We ran r²SCAN on the (Al_Y + F_O) complex in cubic Y2O3 (charge +1, C1 symmetry) and found that its average distance between the defect Al atom and 4 neighboring O atoms is 1.861 Å, its average distance between the defect F atom and 3 neighboring Y atoms is 2.283 Å and its total spin magnetic moment is 0 Bohr magnetons. When an ordered monolayer of the alcohol C4H10O (R-OH → RO* + ½ H2, R = butyl) on bare Cu(100) (4.51 molecules per nm², 2 per cell) is calculated with rev-vdW-DF2 (remark: this kind of calculation missed its lab check), the monolayer height, measured from the uncoated surface's highest atom to the molecules' highest atom with H omitted is 5.4 Å. When the (Li_Ga + Ti_Ga) complex in monoclinic Ga2O3 (charge 0, spin 1/2, on the Ga site with 4 O at a mean 1.84 Å and the Ga site with 6 O at a mean 2.00 Å, about C1 symmetry, nucleus: Ga with 4 O at 1.83 to 1.86 Å, 3.31 Å from the atom with the most spin) is calculated with PBEsol on HSE06 geometries, the spin density integrated over the atom's Voronoi cell is -0.001 electrons. We ran r²SCAN+rVV10 on an N atom (bonded to C and Ta, and to Mo of the surface) of intact adsorbed Ta(NtBu)(NEt2)3 on clean Mo(110) surface (coverage 0.65 per nm²) and found that its N-C bond distance is 1.49 Å, its N-Ta bond distance is 2.02 Å, its interatomic distance of the N-Mo bond (adsorbate to substrate) is 2.06 Å and its perpendicular height above the outermost heavy atom of the adsorbate-free substrate is 2.3 Å. When the etch step (*Si)2(*SiCl)SnCl + Cl2(g) → (*Si)2SnCl2 + *SiCl2 (Cl2 breaking the Sn-Si dimer bond; Sn in place of the reacting Si atom) on Cl-Si(100) surface (2×1, 1 Cl on each dimer atom) (1.18 nm² cell) is calculated with r²SCAN+rVV10 (remark: its k-points omit Γ, so the gap may be too wide), the E_HOMO − E_vac of the slab before reaction is -6.24 eV and the energy of the lowest unoccupied state of the initial slab, referenced to vacuum is -4.77 eV. When the (C_Si + C_Si) complex in β-Si3N4 (net spin 0 μB at charge 0 and 1 μB at charge -1, in a metastable form at charge -1) is calculated with r²SCAN (remark: one charge is never the lowest (negative U); the pair isn't bound at some charges; such barriers missed their lab check, and real ones can be far lower), the classical barrier for hole capture at charge state -1 (configuration-coordinate diagram) is 0.81 eV and the E_b (Marcus), hole capture, q = -1 is 1.30 eV. When the reaction SiH2(NEt2)2 → SiH2(NEt2)* + NEt2* (dissociative adsorption) on bare α-Al2O3(0001) (1.37 nm² cell) is calculated with r²SCAN+rVV10 (remark: this method missed its lab check on barriers; the saddle may be that of another motion), the transition-state energy above the adsorbed reactants is 1.54 eV, the relative energy of the TS (separated reactants = 0) is -1.84 eV and the reverse activation energy is 0.02 eV. When the (P_C + C_i) complex in 4H-SiC (space group P63mc, hexagonal) (on the hexagonal site of C, net spin 0 μB at charge +1 and 1 μB at charge 0) is calculated with DD-r²SCAN (remark: may be a broken-symmetry spin state; it has rearranged away from the named sites; the carrier moves to other atoms on the way, and a lower barrier may exist; such barriers missed their lab check, and real ones can be far lower), the classical barrier for hole capture at charge state 0 (configuration-coordinate diagram) is 1.31 eV. When adsorption structure of WCl6 on bare, non-hydroxylated m-HfO2(-111) (coverage 0.76 per nm², reacted: split into WCl5 (on Hf and O) and Cl (on Hf), 1 W-Cl bond opened) is calculated with HSE06-D3//r²SCAN+rVV10 (remark: not checked against measurements; other products may be lower), the adsorption energy of the reacted state relative to the gas-phase molecule (negative if exothermic) is -3.89 eV. We ran PBE0-D3(BJ)/SMD//B3LYP-D4 on the oxidation of a model Si(100) site by H2SO5 in water (Si-Si bond of SiH(OH)-Si, edge of a Si10 cage with H caps) (3 further explicit waters, etchant at 1 mol/L, its parts already together, multistep oxidation) (remark: this method missed its lab check; the change with temperature is unreliable) and found that its log₁₀(k_TST/s⁻¹) per bond (80 °C, [preassociated etchant] = 1 M) is -2.3 and its log₁₀(k_TST/s⁻¹) per bond (130 °C, [preassociated etchant] = 1 M) is -1.8. We ran transition-state theory on rev-vdW-DF2//r²SCAN+rVV10 on the etch step F2(g) → F (on a further Ge and a further Ge) + F (on the site's neighbour Ge), with the surface's Ge-Ge parted (the first reaction of F2 near the Si-Ge back bond of (*Ge)(*GeF)(*Si)SiF) on Si0.5Ge0.5(100)-(2×1), with one F on each dimer atom (near the site: one Ge that starts bonded to Si at 2.39, Ge at 2.44, Ge at 2.44 and Ge at 2.45 Å, 1.22 nm² cell) (remark: r2SCAN+rVV10 missed its lab check on barriers; another bond may react more easily; one random arrangement of the alloy) and found that its log base 10 of the number of barrier crossings per second per open site from the gas at 600 °C and 1 Torr is 4.4. When (0001) cleavage through a layer of substitutional Os on Ru sites in hexagonal Ru (space group P63/mmc, hexagonal) (3.95 Os per nm² or 1 per 4 primitive cells of the plane, neutral cell, cut between atomic planes 2.13 Å apart) is calculated with RPBE on rescaled r²SCAN geometries (remark: not checked against measurements), the change in unrelaxed cleavage energy per Os atom with respect to the pristine crystal is 0.12 eV, the critical stress σ_c for rigid cleavage, estimated at the r²SCAN peak-stress opening is 35.8 GPa and the relative change in cohesive strength vs. the pure crystal (estimated at the r2SCAN peak-stress separation) is 2.6 %. We ran r²SCAN+rVV10 on an isolated Rh adatom at the B-type step (triangular microfacet) on Zn(0001) (remark: this method missed its lab check on barriers; probably depends on the cell's size) and found that its energy barrier for adatom hops across the upper terrace is 1.087 eV. We ran HSE on the (Be_Al + C_N) complex in wurtzite AlN (space group P63mc, hexagonal) (charge -1, spin 1/2, about C3v symmetry, nucleus: Al with 4 N at 1.89 to 1.90 Å, 4.79 Å from the atom with the most spin, mean of 3 alike) (remark: the isotropic part lacks core polarization) and found that its isotropic hyperfine parameter a for ²⁷Al is 7.72 MHz and its axial part b of the aluminum-27 hyperfine interaction (A∥ = A_iso + 2b) is 1.03 MHz. We ran DD-r²SCAN on the (C_O + Ge_Si) complex in alpha-quartz SiO2 (in its lowest form at each charge) (remark: not checked against measurements) and found that its defect relaxation volume for q = 0 is 14.4 Å³. We ran rev-vdW-DF2 on the reaction Rh(hfac)(CO)2* → Rh(CF3C(O)CC(CF3)O)(CO)2* + H* on Rh(211) precovered with 1.1 hfac per nm² (1.78 nm² cell, hfac: hexafluoroacetylacetonate) (remark: this method missed its lab check on clean surfaces' barriers; a lower path, on which other bonds change too, may exist; it binds differently on the clean surface) and found that its ΔE_a,app (covered − clean), with gas-phase reference states is 1.03 eV.